Calculated properties

According to r²SCAN+rVV10, Zn substituting for Ge in Mn2PtGe in P4/mmm (1 in 8) has a density of states within about 0.4 eV of the Fermi level of 0.526 states/eV per atom, a spin polarisation near the Fermi level of -4.02 % and a largest spin moment on one atom of 3.951 μB.

According to HSE06+D3, orthorhombic SiTe in Cmc2₁ has a volume of 28.9 Å³/atom.

At the GGA-PBEsol level, a film, in (110) orientation, of TiV₂ (t ≈ 9 Å, outermost Ti atoms replaced with Zr) shows a density of states within about 0.2 eV of the Fermi level of 1.634 states/eV per atom.

At the WC level, a film, in (100) orientation, of Ag₈Cu (≈9-Å-thick layer, film plane {731} in the underlying cubic frame) shows a work function of 4.08 eV.

At the HSE06 level, C substituting for Ge (next to 2 Ge, 2 Ta and 7 V) in Ta3V7Ge6 in P-62m (1 in 12) shows a substitution energy of 1.71 eV.

At the GGA-PBEsol level, the (110) surface of Al in I4/mmm (10.0 Å film) shows a work function of 4.35 eV. Measurements on Al (fcc, Fm-3m) find a work function of 4.28 eV ((110) face).

According to LDA, Y2TeSe2 in C2/m has a volume of 28.7 Å³/atom.

According to rev-vdW-DF2, a (001) film of ZrPdIn2 (about 10 Å thick (on the ordered crystal's own axes), with Tl for the outermost In) has a work function of 4.27 eV.

According to r²SCAN, Zr2Ta2WC5 in C2/m has a shortest distance between two atoms of 2.205 Å.

According to GGA-PBEsol, Si_Ga in tetragonal CrGa₂Pt₉ in P4/mmm (1 out of 8) has a density of states within about 0.4 eV of the Fermi level of 0.774 states/eV per atom, a spin polarisation near the Fermi level of 35.08 %, a net spin moment of the cell of 8.901 μB and a largest spin moment on one atom of 2.537 μB.

At the r²SCAN+SOC level, Si_C (site 2 of 6) in rhombohedral Al₄C₆Hf₂Zr in R3m (1 out of 24) shows a density of states within about 0.4 eV of the Fermi level of 0.123 states/eV per atom.

According to r²SCAN, the (100) surface of PdPb2 in I4/mcm (13.8 Å film) has a work function of 3.82 eV.

At the HSE06 level, Sc_Pt (4-fold site) in trigonal Pt₂Si in P31m (1 out of 18) shows a density of states within about 0.4 eV of the Fermi level of 0.174 states/eV per atom.

According to r²SCAN, a neutral O interstitial in In2TiO5 in Cmcm (48-atom cell) has a computed widest gap near the Fermi level of 3.112 eV and a computed gap between filled and empty levels of 3.112 eV.

According to GGA-PBEsol, a neutral Ca vacancy in Rb4CaBr6 in R-3c (44-atom cell) has a net spin moment of the cell of 2 μB and a largest spin moment on one atom of 0.144 μB.

According to GGA-PBEsol, orthorhombic GaMn₂ in Fmmm has a magnetic moment of 1.12 μB/atom. In experiments on GaMn2 (D022, I4/mmm), the saturation moment per atom is 0.47 μB.

According to HSE06, Ga_Tl (10-fold site) in orthorhombic Sr₅Tl₃ in Fmmm (1 out of 12) has a density of states within about 0.4 eV of the Fermi level of 0.850 states/eV per atom.

At the PBEsol+DMFT level, P_O (next to 2 Ru) in orthorhombic O₅RuW in Pmma (1 out of 20) shows a largest lasting moment of a d shell in the paramagnet of 0.276 μB and a largest instantaneous moment of a d shell of 1.521 μB.

At the r²SCAN level, a neutral Sc-on-Se antisite (next to 1 Ca and 5 Sc) in CaScSe2 in P4/nmm (32-atom cell) shows a density of states within about 0.4 eV of the Fermi level of 0.452 states/eV per atom.

According to optB88-vdW, FeSi2 in P4/mmm has a computed band gap of 0.00 eV. When FeSi2 (orthorhombic β, Cmce) is measured, the band gap is 0.85 eV (298 K, direct).

At the r²SCAN level, Ge_Sb (site 3 of 4) in orthorhombic Al₂GaIn₃Sb₆ in Pmm2 (1 out of 24) shows a lattice constant a of 4.451 Å, a lattice constant b of 13.43 Å, a lattice constant c of 6.377 Å, a mean distance from the doped site to its 4 nearest neighbours of 2.557 Å and a change in volume per atom of -0.944 %.

According to GGA-PBEsol, cubic AgMgP in F4̄3m has a lowest optical phonon at the zone centre (negative if imaginary) of 131.5 cm⁻¹.

According to GGA-PBEsol, N_O (next to 1 Ga and 2 Ta) in orthorhombic GaO₄Ta in Cmmm (1 out of 16) has a net spin moment of the cell of 1 μB and a largest spin moment on one atom of 0.551 μB.

At the GGA-PBEsol level, V_O⁰ in orthorhombic NO₂Zr₆ in Pnnm (36-atom host supercell, chemical potentials taken from the elemental phases) shows a formation energy of 5.70 eV.